DFT results

Calculations on ordered W₀.₇₅Mo₀.₂₅S₁.₂₅Se₀.₇₅ (space group #156) with PBE+D3(BJ) yield a cell parameter a of 3.198 Å and a c lattice constant of 24.73 Å.
Calculations on the neutral point defect Baᵢ in BaPbNb₂O₆ (space group #225) (cell size N_atoms = 30) with r²SCAN yield a density of states within about 0.4 eV of the Fermi energy of 0.329 states/eV per atom.
With PET-OMat-S (machine-learned potential), we obtain for the neutral point defect Arᵢ in ordered Ge₀.₁Si₀.₉ (space group #160) (40-atom supercell, Ge-rich conditions) (remark: doubtful: the cell, or its vacuum, may be too small for this result) a formation enthalpy of 5.63 eV.
With SCC-DFTB (tight binding), we obtain for the (0001) surface of 4H-Ag (space group P63/mmc) (16.3 Å film) a γ_surf of 1.06 J m⁻². When Ag (Fm-3m) is measured, the mean surface energy is 1.14 J/m².
With GGA-PBE, we obtain for ordered ZnSn₀.₅Si₀.₂₅Ge₀.₂₅N₂ (space group #1) an electron band mass of 0.14 mₑ.
With GGA-PBE, we obtain for a film, in (11-20) orientation, of CdS (roughly 8 Å in thickness, outermost S sites occupied by Te) a computed energy gap of 1.84 eV.
With PBE+D3(BJ), we obtain for a neutral As-on-Ga antisite (site 3 of 3) in Ga5AlAs6 (space group R3) (48-atom cell) a maximum local spin moment of 0.000 μ_B.
With PBE+D3, we obtain for an ordered In₀.₅Al₀.₅N(11-20) slab (space group #156) (8.3 Å thick) an ionization energy of 5.31 eV.